{"compound": "ZrTiTe4", "space_group": "C2/m", "method": "HSE", "calculated band gap with spin-orbit coupling [eV]": 0.00}